First-principles data

[DFT-HSE06] anatase TiO2, [001], [100] shear strain component = +4.5%: theoretical minimum direct band gap = 3.977 eV; vs experimental value: unstrained TiO2 (anatase, I41/amd): smallest direct gap 3.5 eV
[r2SCAN+D3(BJ)-ATM] Ba2CdIn2O6 [C2/m]: wavenumber of the lowest-lying optical phonon at the Brillouin zone centre (negative if imaginary) = -113.7 cm-1, average high-frequency dielectric constant = 4.492, static refractive index n(0) averaged over directions = 2.119
[PET-MAD-S 1.6 (machine-learned potential)] antifluorite Ca2Si, uniaxial strain ε = +1.5% along [001]: E_strain = 1.844 meV per atom, longitudinal stress in uniaxial tension (+) or compression (−) = 1.298 GPa
[SevenNet-l3i5 (machine-learned potential)] Cd3Zn2SeS3Te [Cm]: ΔHf = -0.62 eV per atom
[MN15-L] RbBaHgBi [F-43m]: directional harmonic mean hole mass ⟨1/mh*⟩⁻¹ = 0.393 m₀
[PET-OMat-S (machine-learned potential)] YCu2Ag2Zn2 [Imm2]: shear modulus (VRH average) = 25.03 GPa, Young's modulus (Voigt–Reuss–Hill average) = 68.86 GPa, max. Γ phonon freq. (computed cell) = 233.0 cm-1, alloy formation enthalpy from the I4/mmm parent compounds YCu4Zn2 and YAg4Zn2 = 27.00 meV per atom, Hill-averaged Poisson ratio = 0.376, longitudinal acoustic velocity (polycrystalline average) = 3.974 km s⁻¹
[HISS] Hf4ZnN2S [P-6m2]: average DOS within approximately ±0.2 eV of the Fermi level = 0.258 states/eV per atom
[HSEsol] Na3MnH6 [R-3]: largest single-site spin moment (m_max) = 1.723 μB
[r2SCAN+D3(BJ)] LiBeP [R-3m]: ΔHf = -0.63 eV per atom
[r2SCAN+D3(BJ)] Cd2Mg2SSe3 [P3m1] (remark: without LO-TO splitting): ω_max(Γ) = 363 cm-1
[PBEsol+DMFT] Nb2RuZn [P4/mmm]: largest paramagnetic-state d-shell local moment at long times = 0.107 μB, largest equal-time local magnetic moment of any d shell = 1.758 μB, mass enhancement m*/m = 1.138
[v2-sregTM] Ag5Al [P4/mmm], uniaxial strain ε = +0.75% along [100]: average DOS within approximately ±0.2 eV of the Fermi level = 0.287 states/eV per atom
[PET-MAD-S 1.6+D3(BJ) (machine-learned potential)] rock-salt BaTe, (001)-plane biaxial strain: +0.75%: mean phonon thermal conductivity κph at a temperature of 300 K = 8.127 W/m-K, κL perpendicular to c at 300 K = 7.763 W/m-K, c-axis phonon thermal conductivity κph at T = 300 K = 8.854 W/m-K, average κL at 300 K (isotopically pure) = 8.353 W/m-K
[DFT-PBEsol] HfTaNbIr [F-43m]: C44 = 78.87 GPa, Hill-averaged Poisson ratio = 0.323, longitudinal acoustic velocity (polycrystalline average) = 4.610 km s⁻¹, transverse wave speed cT in a polycrystalline solid = 2.356 km s⁻¹, Debye temperature from elastic wave velocities = 306.1 K
[rVV10] C3IN [P2_1/m], pressurized to 6 GPa: average volume per atom = 16.0 Å^3/atom
[r2SCAN+D3(BJ)-ATM] Fr2K2OCl2 [I4/mmm]: average volume per atom = 33.4 Å^3/atom
[DFT-r2SCAN] Ti2V2CN3 [Pm]: theoretical bandgap = 0.00 eV
[DFT-r2SCAN] tetragonal BaNi2P4: a-axis length = 6.534 Å, unit cell dimension c = 5.753 Å, mass density = 5.119 g cm⁻³, mean nearest-neighbour (NN) spacing = 2.363 Å
[DFT-PBEsol] LuLiSSe [R-3m]: average volume per atom = 20.6 Å^3/atom
[DFT-PBEsol] Ge9C [R3m], uniaxial strain ε = -0.8% along [0001]: average DOS within approximately ±0.2 eV of the Fermi level = 0.079 states/eV per atom, E_strain = 0.675 meV per atom, longitudinal stress in uniaxial tension (+) or compression (−) = -1.305 GPa
[optPBE-vdW] Ba3IrO6 [C2/m] (remark: not the ground state): average DOS within approximately ±0.2 eV of the Fermi level = 0.271 states/eV per atom, spin polarization P close to the Fermi level = 78.65 %, largest single-site spin moment (m_max) = 1.536 μB
[DFT-HSE06] Cd2Hg2ZnSe5 [R3m]: theoretical bandgap = 0.60 eV
[HISS] Nb2As [I4/mmm]: theoretical bandgap = 0.00 eV
[DFT-PBEsol] Zr3Te [Pm-3n]: Hill-averaged Poisson ratio = 0.363, longitudinal acoustic velocity (polycrystalline average) = 4.422 km s⁻¹, transverse wave speed cT in a polycrystalline solid = 2.050 km s⁻¹, Debye temperature from elastic wave velocities = 248.2 K
[GW (G₀W₀@r2SCAN)] TlInBr3 [R3]: theoretical bandgap = 2.39 eV
[PET-MAD-S 1.6 (machine-learned potential)] TaTi2Al4 [I4/mmm]: wavenumber of the lowest-lying optical phonon at the Brillouin zone centre (negative if imaginary) = 111.7 cm-1
[DFT-PBEsol] WMnIrRh [I-4m2] (remark: not the ground state): bulk elastic modulus = 280 GPa
[DFT-r2SCAN] In4Si3GeO14 [Pm]: wavenumber of the lowest-lying optical phonon at the Brillouin zone centre (negative if imaginary) = 64.38 cm-1, average high-frequency dielectric constant = 3.447, static refractive index n(0) averaged over directions = 1.857
[DFT-HSE06] VMo3N4 [P-3m1]: bulk elastic modulus = 387 GPa
[optPBE-vdW] AlGeTe3 [P-31m]: wavenumber of the lowest-lying optical phonon at the Brillouin zone centre (negative if imaginary) = 55.22 cm-1
[MS2] Cd3S2Se [Cmc2_1]: theoretical bandgap = 1.33 eV
[DFT-PBEsol] ordered HgSe0.75S0.25 [P-43m] (remark: doubtful; metallic, and in good metals electrons carry most of the heat; the lattice part leaves out scattering by electrons, so may be too high): mean phonon thermal conductivity κph at a temperature of 300 K = 0.848 W/m-K, average κL at 300 K (isotopically pure) = 0.850 W/m-K